Relaxed structures from a DFT study of interstitial O near the interface of amorphous ZrO2 on amorphous Al2O3

They can include metastable forms and reference structures, such as a clean host or a free molecule. Learned potentials proposed many of the starting structures, and made any amorphous part.

A periodic cell (Al52O159Zr40, charge -2), relaxed in r2SCAN:
251
Lattice="11 0 0 0 11 0 0 0 23.5601" pbc="T T T"
O 0.73 4.508 0.12
Zr 0.084 6.561 0.081
Zr 4.636 2.292 0.431
Zr 1.157 9.454 0.352
O 9.64 3.081 0.504
O 3.742 5.386 0.507
O 7.084 7.318 0.461
O 2.356 0.144 0.561
Zr 8.175 1.76 0.745
Zr 4.522 9.955 0.957
O 10.144 8.267 1.056
Zr 8.111 8.918 1.081
O 1.69 7.521 1.215
O 4.402 7.749 1.339
O 7.495 5.068 1.488
O 8.623 10.94 1.46
O 0.891 1.919 1.668
O 6.338 9.809 1.736
Zr 5.401 5.803 1.797
O 4.347 1.128 1.999
O 5.069 3.702 1.978
Zr 0.047 3.805 2.139
O 10.283 5.848 2.102
O 0.863 9.759 2.393
O 7.003 1.654 2.56
O 3.428 9.872 2.647
Zr 2.148 0.579 2.759
Zr 10.738 7.984 3.047
O 1.657 4.285 3.086
O 8.534 8.956 3.137
Zr 3.045 7.926 3.169
Zr 8.323 5.351 3.295
O 4.001 6.147 3.338
O 6.703 6.714 3.338
Zr 7.428 10.817 3.38
O 9.521 3.583 3.538
Zr 5.213 2.422 3.59
O 1.37 6.995 3.846
O 3.352 1.568 4.153
O 6.993 3.968 4.197
O 9.042 0.681 4.303
O 9.44 6.937 4.372
O 1.01 0.736 4.456
O 6.144 9.649 4.499
Zr 2.667 5.064 4.599
O 4.423 3.954 4.674
Zr 7.499 7.965 4.874
O 0.017 8.933 4.939
Zr 8.39 2.526 5.029
O 6.473 1.519 5.145
O 3.519 8.461 5.068
Zr 10.466 10.787 5.538
O 1.862 3.439 5.666
O 7.519 6.041 5.745
O 8.638 9.491 5.753
Zr 2.352 1.438 5.984
Zr 5.836 4.798 5.967
Zr 10.86 7.169 6.126
O 1.578 5.964 6.18
Zr 4.789 9.488 6.17
O 10.097 2.021 6.281
O 10.185 5.175 6.301
O 4.152 0.466 6.402
O 4.146 5.948 6.452
O 7.706 3.487 6.704
O 6.501 8.372 6.672
O 1.322 10.871 6.775
O 4.875 3.294 7.178
Zr 0.745 4.135 7.22
Zr 5.815 1.485 7.449
O 1.11 8.125 7.47
O 7.845 0.843 7.578
Zr 8.49 5.263 7.557
Zr 7.838 9.73 7.606
O 9.974 10.502 7.62
Zr 2.865 6.93 7.719
O 9.416 7.304 7.697
O 1.587 2.338 7.954
O 6.423 5.346 7.962
O 3.765 8.785 7.958
O 5.858 10.428 7.983
Zr 9.627 1.637 8.26
O 10.023 3.766 8.459
Zr 0.789 9.907 8.492
O 1.531 5.463 8.563
Zr 5.102 4.269 9.015
O 4.078 1.113 9.104
O 6.234 2.491 9.218
O 4.102 6.101 9.439
O 8.386 9.296 9.508
O 0.067 0.784 9.569
O 8.566 5.612 9.58
Zr 4.335 10.091 9.572
O 3.233 3.672 9.766
O 2.227 10.493 9.83
Zr 2.21 1.826 9.899
Zr 9.47 7.453 9.949
O 0.067 8.729 10.036
O 8.956 2.158 10.111
O 5.779 8.531 10.175
O 2.297 7.434 10.285
Zr 2.145 5.343 10.514
Zr 9.569 4.065 10.649
O 0.897 3.697 10.714
O 5.789 10.975 10.811
Zr 5.47 1.938 11.072
O 5.526 4.103 11.061
O 10.634 6.055 11.108
Zr 4.468 7.318 11.123
Zr 7.278 9.643 11.229
Zr 10.164 0.879 11.511
O 3.67 9.16 11.458
O 3.589 1.705 11.625
O 8.456 7.873 11.627
Zr 1.547 8.969 11.606
O 8.186 0.367 11.933
O 1.224 1.456 11.909
O 8.161 4.446 12.083
O 3.225 5.933 12.227
O 6.157 6.6 12.228
O 10.148 2.792 12.251
Al 6.465 4.854 12.28
O 10.895 10.07 12.281
Al 0.854 3.215 12.477
O 6.34 2.108 12.902
Al 10.746 6.293 12.9
O 1.104 7.489 12.984
Al 2.632 1.248 13.113
Al 7.551 7.358 13.16
O 6.963 9.119 13.193
O 0.633 4.815 13.27
O 2.059 10.413 13.401
Al 8.042 1.363 13.502
O 9.054 6.268 13.637
O 2.136 2.934 13.746
O 9.819 0.748 13.775
Al 2.735 6.628 13.851
O 4.115 0.643 13.992
O 6.546 4.64 14.034
O 3.62 8.187 14.076
Al 0.255 10.586 14.065
Al 8.331 4.555 14.154
O 8.648 2.836 14.341
Al 5.524 1.561 14.421
Al 3.515 9.963 14.459
O 6.95 0.527 14.684
O 4.325 5.905 14.713
O 6.814 7.313 14.935
Al 6.86 9.78 14.854
Al 1.516 4.195 14.967
O 0.808 1.067 15.142
Al 10.186 2.067 15.079
O 1.793 6.005 15.229
Al 4.943 7.565 15.211
Al 5.347 4.658 15.335
O 5.193 9.513 15.439
O 10.881 9.504 15.43
O 5.141 2.886 15.54
O 10.866 3.722 15.567
O 8.246 9.276 15.798
O 8.364 4.976 15.96
O 2.857 10.363 16.034
Al 8.214 7.487 16.138
O 9.913 6.896 16.172
O 9.304 1.189 16.304
O 2.506 4.084 16.525
Al 1.54 0.424 16.649
Al 10.131 5.075 16.605
Al 0.013 8.193 16.69
Al 9.513 10.342 16.72
O 4.474 7.415 16.894
O 5.776 4.913 17.105
Al 2.164 5.952 17.088
Al 4.336 10.226 17.15
O 5.129 0.764 17.267
Al 5.356 2.432 17.294
O 1.642 7.759 17.328
Al 7.568 4.586 17.514
O 0.114 0.037 17.591
O 7.102 2.793 17.592
O 0.53 5.5 17.617
Al 8.396 1.595 17.71
O 7.415 7.168 17.692
O 2.397 1.444 17.808
O 9.945 8.995 17.864
O 8.095 10.894 17.947
Al 2.423 3.173 18.016
Al 5.715 7.69 18.047
O 9.469 4.289 18.116
O 5.603 9.416 18.237
O 2.993 10.021 18.438
O 4.26 3.248 18.549
Al 4.861 5.092 18.696
O 3.139 5.59 18.694
Al 2.154 8.552 18.81
Al 7.001 10.126 19.019
O 1.063 3.474 19.155
Al 10.734 10.335 19.18
O 9.07 2.016 19.273
Al 0.002 5.008 19.264
O 7.55 5.062 19.27
O 5.523 6.663 19.445
Al 2.669 0.406 19.518
Al 7.957 6.869 19.503
O 9.669 6.726 19.741
O 0.689 8.93 19.73
Al 8.734 3.755 19.757
O 7.572 8.684 19.85
O 0.92 0.496 19.999
O 0.989 6.17 20.212
O 3.046 7.889 20.16
O 6.705 0.352 20.326
O 2.773 1.988 20.357
Al 0.991 2.217 20.415
O 5.324 4.44 20.434
Al 3.973 3.209 20.52
Al 10.964 7.561 20.544
O 9.473 10.703 20.45
Al 8.285 1.207 20.673
O 10.155 4.158 20.75
Al 2.671 6.16 20.663
O 3.783 10.59 20.789
O 7.776 2.959 21.037
Al 5.715 6.052 21.221
O 2.961 4.463 21.308
O 7.346 6.821 21.408
Al 3.972 8.812 21.376
Al 5.283 0.264 21.469
O 5.035 2.212 21.565
Al 7.223 8.585 21.572
Al 6.349 3.419 21.838
O 5.657 9.332 21.84
O 4.383 6.971 21.944
O 0.465 2.411 22.113
Al 9.62 10.553 22.19
O 0.053 8.109 22.262
O 8.566 0.957 22.442
Al 10.337 3.843 22.538
O 6.284 5.002 22.647
O 1.971 6.328 22.553
O 8.451 9.286 22.617
O 9.431 5.509 22.926
Al 2.481 4.555 23.048
O 3.096 8.915 23.017
O 0.08 10.942 23.074
O 5.127 0.395 23.239
Al 7.722 5.817 23.324
O 2.757 2.774 23.425
Al 1.284 1.52 23.489
O 6.602 2.646 23.477
Al 3.313 7.095 23.526

A periodic cell (Al52O159Zr40, charge -2), relaxed in r2SCAN:
251
Lattice="11 0 0 0 11 0 0 0 23.5601" pbc="T T T"
O 0.69 4.466 0.096
Zr 0.036 6.524 0.101
Zr 4.585 2.321 0.441
O 7.02 7.302 0.444
Zr 1.115 9.428 0.352
O 2.324 0.118 0.541
O 9.62 3.053 0.494
O 3.699 5.361 0.484
Zr 8.124 1.769 0.77
Zr 4.485 9.936 0.914
O 10.086 8.235 1.079
Zr 8.051 8.887 1.132
O 1.645 7.501 1.217
O 4.364 7.731 1.3
O 7.48 5.06 1.471
O 8.574 10.929 1.451
O 0.874 1.897 1.656
O 6.285 9.803 1.744
Zr 5.385 5.803 1.767
O 4.289 1.157 1.997
O 5.05 3.715 1.98
Zr 0.03 3.775 2.136
O 10.273 5.812 2.088
O 0.84 9.746 2.39
O 6.961 1.654 2.559
O 3.411 9.861 2.613
Zr 2.139 0.571 2.752
Zr 10.747 7.971 3.046
O 1.646 4.275 3.062
Zr 3.047 7.921 3.164
O 8.504 8.977 3.162
Zr 8.301 5.342 3.291
O 4.003 6.145 3.323
O 6.706 6.725 3.31
Zr 7.396 10.826 3.393
O 9.502 3.564 3.529
Zr 5.189 2.426 3.594
O 1.377 6.977 3.838
O 3.354 1.543 4.165
O 6.98 3.961 4.196
O 9.02 0.669 4.315
O 1.001 0.735 4.442
O 9.439 6.93 4.352
O 6.145 9.648 4.517
Zr 2.646 5.063 4.583
O 4.402 3.955 4.668
Zr 7.501 7.964 4.878
O 0.025 8.924 4.925
Zr 8.387 2.522 5.035
O 3.525 8.479 5.046
O 6.463 1.511 5.134
Zr 10.473 10.779 5.53
O 1.848 3.43 5.633
O 7.52 6.029 5.719
O 8.662 9.457 5.769
Zr 2.356 1.434 5.989
Zr 5.813 4.819 5.958
Zr 10.855 7.164 6.123
O 1.572 5.959 6.173
Zr 4.788 9.478 6.183
O 10.119 2.031 6.27
O 10.182 5.174 6.29
O 4.159 0.46 6.422
O 4.143 5.963 6.438
O 7.725 3.468 6.712
O 6.508 8.363 6.678
O 1.332 10.857 6.752
O 4.889 3.287 7.159
Zr 0.751 4.117 7.201
Zr 5.833 1.477 7.428
O 7.859 0.832 7.527
Zr 8.494 5.252 7.548
O 1.116 8.127 7.451
Zr 7.856 9.718 7.613
O 9.992 10.515 7.614
Zr 2.85 6.931 7.74
O 9.41 7.301 7.691
O 1.645 2.341 7.944
O 6.428 5.343 7.936
O 3.788 8.778 7.96
O 5.882 10.427 7.988
Zr 9.622 1.643 8.241
O 10.041 3.765 8.453
O 1.56 5.417 8.54
Zr 0.81 9.911 8.485
Zr 5.132 4.247 9
O 4.107 1.101 9.143
O 6.255 2.475 9.2
O 4.166 6.077 9.411
O 0.107 0.816 9.543
O 8.434 9.344 9.517
O 8.558 5.6 9.569
Zr 4.39 10.07 9.578
O 3.259 3.667 9.766
O 2.256 10.476 9.824
Zr 2.264 1.817 9.917
Zr 9.474 7.454 9.937
O 0.072 8.717 9.989
O 8.951 2.156 10.084
O 2.313 7.396 10.147
O 5.882 8.525 10.161
Zr 2.192 5.342 10.489
Zr 9.587 4.075 10.646
O 0.876 3.77 10.748
O 5.839 10.979 10.841
O 5.593 4.121 11.041
Zr 5.502 1.947 11.075
O 10.599 6.08 11.104
Zr 4.59 7.263 11.072
Zr 7.347 9.678 11.251
O 3.741 9.068 11.359
Zr 10.23 0.897 11.457
Zr 1.611 8.922 11.544
O 8.481 7.887 11.624
O 3.628 1.771 11.65
O 1.27 1.515 11.915
O 8.305 0.37 12.02
O 8.227 4.493 12.134
O 10.134 2.76 12.22
O 3.264 5.961 12.184
O 6.208 6.573 12.246
O 10.955 10.119 12.194
Al 6.512 4.817 12.314
Al 0.821 3.266 12.501
O 6.409 2.181 12.877
Al 10.727 6.329 12.887
O 1.145 7.438 12.918
Al 2.655 1.422 13.199
Al 7.582 7.371 13.161
O 6.989 9.113 13.19
O 2.181 10.105 13.21
O 0.439 4.807 13.361
Al 8.185 1.386 13.565
O 2.25 3.213 13.635
O 9.07 6.349 13.694
Al 2.799 6.641 13.813
O 4.166 0.634 13.927
Al 0.478 10.601 13.892
O 9.976 0.765 13.983
O 3.752 8.153 14.028
O 6.597 4.643 14.08
Al 8.393 4.594 14.167
Al 5.576 1.563 14.345
Al 3.588 9.928 14.344
O 8.736 2.888 14.378
O 6.963 0.505 14.584
O 1.506 1.02 14.553
O 4.354 5.878 14.691
Al 6.914 9.776 14.85
Al 1.502 4.283 14.942
O 6.856 7.35 14.958
O 1.807 6.083 15.2
Al 4.996 7.537 15.201
O 0.018 9.522 15.243
Al 5.345 4.622 15.332
Al 10.125 2.066 15.378
O 5.159 2.838 15.536
O 5.267 9.495 15.469
O 10.926 3.703 15.684
O 8.361 9.334 15.772
O 2.942 10.314 15.949
O 8.425 5.036 15.999
O 8.812 1.21 16.248
Al 8.237 7.54 16.154
Al 1.775 0.626 16.269
O 9.944 7.034 16.324
Al 9.696 10.574 16.324
O 0.064 0.864 16.536
O 2.568 4.157 16.472
Al 0.133 8.335 16.573
Al 10.168 5.131 16.653
O 4.447 7.372 16.868
O 5.784 4.932 17.092
Al 2.221 6.012 17.063
Al 4.348 10.184 17.116
Al 5.315 2.398 17.3
O 1.652 7.794 17.325
O 5.15 0.721 17.353
Al 7.565 4.58 17.515
O 2.482 1.487 17.646
O 0.596 5.518 17.612
O 7.024 2.817 17.691
O 7.408 7.264 17.706
O 10.383 9.58 17.681
Al 8.185 1.483 17.805
Al 2.42 3.215 17.934
Al 5.675 7.669 18.034
O 8.043 10.815 18.146
O 9.518 4.326 18.158
O 5.496 9.371 18.299
O 2.918 10.028 18.364
O 4.225 3.254 18.534
Al 4.861 5.075 18.692
O 3.145 5.606 18.707
Al 2.076 8.592 18.824
O 1.084 3.47 19.094
Al 6.864 10.103 19.11
Al 0.04 4.969 19.228
O 9.018 1.999 19.28
O 7.554 5.075 19.259
Al 10.608 10.323 19.284
Al 2.643 0.439 19.366
O 5.537 6.643 19.441
Al 7.875 6.891 19.537
O 0.813 0.579 19.628
Al 8.729 3.754 19.754
O 9.588 6.876 19.753
O 0.615 8.95 19.788
O 7.46 8.682 19.945
O 2.982 7.903 20.14
O 0.94 6.175 20.2
O 2.705 1.947 20.311
Al 0.924 2.223 20.341
O 6.629 0.355 20.406
O 5.289 4.42 20.425
Al 3.906 3.194 20.494
Al 2.642 6.158 20.636
Al 10.921 7.553 20.596
O 9.445 10.711 20.554
Al 8.227 1.203 20.705
O 10.178 4.134 20.727
O 3.72 10.586 20.735
O 7.76 2.983 21.053
Al 5.659 6.023 21.227
O 2.897 4.444 21.276
Al 3.899 8.816 21.36
Al 5.182 0.289 21.481
O 7.289 6.785 21.453
O 4.965 2.217 21.553
Al 7.129 8.552 21.663
Al 6.301 3.403 21.831
O 4.299 6.935 21.896
O 5.559 9.315 21.918
O 0.426 2.345 22.059
O 0.019 8.098 22.306
Al 9.529 10.555 22.293
O 8.493 0.966 22.475
Al 10.309 3.807 22.525
O 1.911 6.302 22.547
O 6.211 4.979 22.663
O 8.376 9.272 22.671
O 9.391 5.48 22.901
Al 2.434 4.537 23.022
O 3.026 8.887 22.994
O 0.035 10.931 23.09
O 5.05 0.418 23.241
Al 7.678 5.805 23.291
O 2.706 2.756 23.395
Al 1.25 1.494 23.474
O 6.553 2.628 23.466
Al 3.254 7.069 23.512

A periodic cell (Al52O159Zr40, charge -1, net moment 1 μB), relaxed in r2SCAN:
251
Lattice="11 0 0 0 11 0 0 0 23.5601" pbc="T T T"
O 0.734 4.515 0.121
Zr 0.083 6.564 0.091
Zr 4.641 2.285 0.427
Zr 1.158 9.458 0.356
O 9.644 3.083 0.501
O 3.75 5.394 0.499
O 7.082 7.297 0.452
O 2.355 0.146 0.56
Zr 8.171 1.772 0.774
Zr 4.517 9.961 0.967
O 10.139 8.271 1.052
Zr 8.093 8.904 1.084
O 1.695 7.528 1.203
O 4.402 7.755 1.338
O 8.617 10.935 1.442
O 7.492 5.046 1.5
O 0.892 1.925 1.673
O 6.335 9.805 1.738
Zr 5.394 5.801 1.806
O 4.357 1.116 1.992
O 5.061 3.696 1.975
Zr 0.045 3.81 2.142
O 10.278 5.853 2.098
O 0.855 9.764 2.388
O 7.004 1.652 2.567
O 3.418 9.873 2.653
Zr 2.143 0.581 2.763
Zr 10.728 7.991 3.047
O 1.658 4.293 3.078
O 8.531 8.956 3.134
Zr 3.042 7.927 3.175
Zr 8.319 5.349 3.314
O 4 6.147 3.337
O 6.704 6.718 3.331
Zr 7.428 10.809 3.386
O 9.518 3.583 3.539
Zr 5.211 2.418 3.588
O 1.362 7.001 3.838
O 3.352 1.566 4.147
O 6.986 3.961 4.197
O 9.044 0.683 4.294
O 9.436 6.938 4.373
O 1.008 0.738 4.454
O 6.136 9.643 4.494
Zr 2.666 5.059 4.597
O 4.419 3.948 4.67
Zr 7.493 7.962 4.874
O 0.009 8.933 4.938
Zr 8.388 2.522 5.027
O 6.473 1.51 5.144
O 3.511 8.452 5.074
Zr 10.465 10.789 5.533
O 1.857 3.435 5.657
O 7.518 6.03 5.732
O 8.627 9.5 5.741
Zr 2.353 1.438 5.982
Zr 5.829 4.795 5.963
Zr 10.856 7.164 6.119
O 1.572 5.96 6.17
Zr 4.785 9.486 6.166
O 10.097 2.022 6.279
O 10.178 5.17 6.295
O 4.152 0.464 6.396
O 4.139 5.943 6.441
O 7.702 3.478 6.705
O 6.498 8.365 6.668
O 1.323 10.869 6.769
O 4.869 3.29 7.173
Zr 0.739 4.131 7.209
Zr 5.816 1.481 7.434
O 1.105 8.121 7.463
O 7.844 0.839 7.571
Zr 8.485 5.254 7.553
Zr 7.835 9.727 7.597
O 9.973 10.5 7.611
Zr 2.862 6.928 7.706
O 9.408 7.298 7.692
O 1.592 2.337 7.948
O 6.418 5.342 7.956
O 3.761 8.782 7.955
O 5.856 10.425 7.975
Zr 9.619 1.636 8.252
O 10.021 3.762 8.457
Zr 0.787 9.904 8.479
O 1.523 5.463 8.552
Zr 5.098 4.262 9.008
O 4.076 1.11 9.102
O 6.234 2.484 9.208
O 4.096 6.095 9.427
O 8.392 9.295 9.497
O 0.064 0.785 9.559
O 8.563 5.6 9.582
Zr 4.335 10.086 9.562
O 3.226 3.671 9.762
O 2.223 10.487 9.826
Zr 2.215 1.822 9.885
Zr 9.472 7.449 9.931
O 0.067 8.725 10.027
O 8.954 2.159 10.112
O 5.778 8.526 10.166
O 2.295 7.433 10.277
Zr 2.137 5.339 10.497
Zr 9.574 4.064 10.642
O 0.88 3.7 10.712
O 5.796 10.968 10.8
Zr 5.484 1.928 11.061
O 5.533 4.085 11.054
O 10.632 6.055 11.105
Zr 4.464 7.312 11.106
Zr 7.284 9.641 11.209
Zr 10.169 0.883 11.492
O 3.67 9.157 11.451
O 3.602 1.711 11.618
O 8.449 7.863 11.604
Zr 1.55 8.967 11.581
O 8.204 0.354 11.937
O 1.228 1.459 11.9
O 8.17 4.448 12.112
O 3.216 5.926 12.212
O 6.148 6.582 12.206
O 10.14 2.79 12.259
Al 6.461 4.84 12.275
O 10.902 10.077 12.265
Al 0.849 3.212 12.473
O 6.366 2.086 12.9
Al 10.745 6.296 12.89
O 1.102 7.491 12.984
Al 2.652 1.249 13.093
Al 7.537 7.35 13.118
O 6.955 9.107 13.17
O 0.631 4.815 13.274
O 2.069 10.425 13.392
Al 8.058 1.358 13.5
O 9.05 6.29 13.647
O 9.836 0.755 13.783
O 2.121 2.916 13.751
Al 2.719 6.621 13.829
O 4.132 0.63 13.981
O 6.54 4.619 14.032
Al 0.276 10.602 14.027
Al 8.329 4.544 14.123
O 3.621 8.172 14.056
Al 5.547 1.538 14.408
O 8.644 2.827 14.39
Al 3.533 9.95 14.428
O 6.978 0.5 14.695
O 4.301 5.875 14.7
Al 6.863 9.741 14.833
O 6.78 7.279 14.885
Al 1.517 4.197 14.956
Al 10.201 2.059 15.088
O 0.806 1.036 15.188
O 1.779 6.019 15.232
Al 4.933 7.534 15.181
Al 5.33 4.631 15.319
O 5.199 9.499 15.428
O 10.896 9.506 15.379
O 5.144 2.855 15.53
O 10.871 3.715 15.568
O 8.252 9.183 15.762
O 8.358 5.065 15.946
Al 8.205 7.325 16.043
O 2.868 10.314 16.014
O 9.954 6.892 16.154
O 9.374 1.148 16.341
O 2.514 4.081 16.507
Al 0.116 8.153 16.533
Al 1.559 0.341 16.638
Al 10.156 5.067 16.601
Al 9.435 10.298 16.633
O 4.487 7.395 16.869
O 5.787 4.89 17.086
Al 2.192 5.942 17.085
Al 4.34 10.196 17.137
O 5.092 0.753 17.305
Al 5.359 2.418 17.283
O 1.673 7.763 17.306
Al 7.578 4.562 17.494
O 7.117 2.763 17.554
O 0.546 5.503 17.613
O 0.114 10.804 17.641
Al 8.398 1.559 17.706
O 7.446 7.169 17.656
O 2.305 1.429 17.798
O 10.046 8.98 17.766
O 8.1 10.84 17.907
Al 2.425 3.165 17.996
Al 5.739 7.676 18.006
O 9.475 4.251 18.077
O 5.593 9.396 18.23
O 2.958 10.034 18.42
O 4.258 3.239 18.523
Al 4.867 5.093 18.674
O 3.154 5.596 18.675
Al 2.132 8.556 18.807
Al 6.984 10.121 19.005
O 1.083 3.492 19.148
O 7.572 5.044 19.242
O 9.073 1.981 19.265
Al 0.027 5.023 19.261
O 5.554 6.661 19.412
Al 10.788 10.425 19.355
Al 2.7 0.423 19.512
Al 7.95 6.853 19.485
Al 8.756 3.742 19.735
O 9.681 6.74 19.684
O 0.657 8.939 19.732
O 7.616 8.697 19.816
O 0.951 0.557 20.026
O 1.005 6.187 20.207
O 3.033 7.91 20.151
O 6.713 0.359 20.3
O 2.803 2.007 20.33
Al 1.038 2.284 20.443
O 5.334 4.447 20.409
Al 3.996 3.227 20.513
O 9.475 10.718 20.505
Al 10.956 7.552 20.554
Al 8.276 1.217 20.692
O 10.173 4.157 20.731
Al 2.687 6.182 20.7
O 3.789 10.602 20.769
O 7.791 2.966 21.023
Al 5.729 6.055 21.202
O 2.962 4.463 21.306
O 7.352 6.828 21.357
Al 3.976 8.819 21.362
Al 5.293 0.265 21.458
Al 7.238 8.585 21.538
O 5.053 2.216 21.553
Al 6.367 3.418 21.838
O 5.668 9.329 21.784
O 4.368 6.957 21.906
O 0.476 2.427 22.122
O 0.044 8.102 22.26
Al 9.585 10.57 22.258
O 8.532 0.971 22.458
Al 10.339 3.852 22.541
O 6.304 5.006 22.624
O 1.975 6.332 22.551
O 8.433 9.281 22.619
O 9.431 5.504 22.916
O 3.109 8.92 23.005
Al 2.486 4.557 23.052
O 0.075 10.953 23.082
O 5.127 0.385 23.226
O 2.763 2.775 23.424
Al 7.73 5.784 23.361
Al 1.286 1.527 23.501
O 6.605 2.654 23.477
Al 3.313 7.103 23.527
